With DFT-r2SCAN, we obtain for orthorhombic ZnScAlO4 (Imma) (at T = 300 K) a 50% quantile of the κL-weighted phonon frequency distribution for a 100 nm grain size of 109 cm-1 and a 90% quantile of the κL-weighted phonon frequency distribution for a 100 nm grain size of 273 cm-1. With r²SCAN+U, we obtain for trigonal Sr3Fe3TaSi2O14 (P321) (at T = 300 K) a 50% quantile of the κL-weighted phonon frequency distribution for a 100 nm grain size of 66 cm-1 and a 90% quantile of the κL-weighted phonon frequency distribution for a 100 nm grain size of 317 cm-1.